Computed values

At the scalar-relativistic Hartree-Fock level, a neutral B atom interacting with a neutral Rb atom in vacuum (for the lowest-energy unrestricted determinant found) (remark: unlike r2SCAN's) shows a net number of unpaired spins (0.3 Å apart) of 4. According to scalar-relativistic r2SCAN, a neutral Be atom interacting with a neutral Xe atom in vacuum (for the lowest-energy unrestricted determinant found) has a net number of unpaired spins (0.9 Å apart) of 2, a net number of unpaired spins (1 Å apart) of 2, a net number of unpaired spins (1.1 Å apart) of 2, a net number of unpaired spins (1.2 Å apart) of 0.00, a net number of unpaired spins (1.3 Å apart) of 0.00 and a net number of unpaired spins (1.4 Å apart) of 0.00. According to scalar-relativistic LDA, a neutral Co atom interacting with a neutral Zn atom in vacuum (for the lowest-energy unrestricted determinant found) (remark: unlike r2SCAN's) has a net number of unpaired spins (1.4 Å apart) of 1 and a net number of unpaired spins (1.5 Å apart) of 1. According to scalar-relativistic r2SCAN, a neutral Na atom interacting with a neutral Kr atom in vacuum (for the lowest-energy unrestricted determinant found) has a net number of unpaired spins (1.1 Å apart) of 1, a net number of unpaired spins (1.2 Å apart) of 1, a net number of unpaired spins (1.3 Å apart) of 1, a net number of unpaired spins (1.4 Å apart) of 1, a net number of unpaired spins (1.5 Å apart) of 1 and a net number of unpaired spins (1.6 Å apart) of 1. According to scalar-relativistic r2SCAN, a neutral Na atom interacting with a neutral Se atom in vacuum (for the lowest-energy unrestricted determinant found) has a net number of unpaired spins (1.1 Å apart) of 1, a net number of unpaired spins (1.2 Å apart) of 1, a net number of unpaired spins (1.3 Å apart) of 1, a net number of unpaired spins (1.4 Å apart) of 1, a net number of unpaired spins (1.5 Å apart) of 1 and a net number of unpaired spins (1.6 Å apart) of 1. At the scalar-relativistic Hartree-Fock level, a neutral Sc atom interacting with a neutral Ta atom in vacuum (for the lowest-energy unrestricted determinant found) (remark: unlike r2SCAN's) shows a net number of unpaired spins (1.3 Å apart) of 2, a net number of unpaired spins (1.4 Å apart) of 2, a net number of unpaired spins (1.5 Å apart) of 2, a net number of unpaired spins (1.6 Å apart) of 2, a net number of unpaired spins (2 Å apart) of 4 and a net number of unpaired spins (2.2 Å apart) of 4. According to scalar-relativistic ωB97M-V, a neutral Pd atom interacting with a neutral Re atom in vacuum (for the lowest-energy unrestricted determinant found) (remark: unlike r2SCAN's) has a net number of unpaired spins (0.4 Å apart) of 3, a net number of unpaired spins (0.8 Å apart) of 5, a net number of unpaired spins (1.1 Å apart) of 3 and a net number of unpaired spins (1.6 Å apart) of 1. At the scalar-relativistic r2SCAN level, an isolated pair of neutral Ne and In atoms (lowest electronic state found, spin-unrestricted) shows a net number of unpaired spins (0.5 Å apart) of 1, a net number of unpaired spins (0.6 Å apart) of 1, a net number of unpaired spins (0.7 Å apart) of 1, a net number of unpaired spins (0.8 Å apart) of 1, a net number of unpaired spins (0.9 Å apart) of 3 and a net number of unpaired spins (1 Å apart) of 3.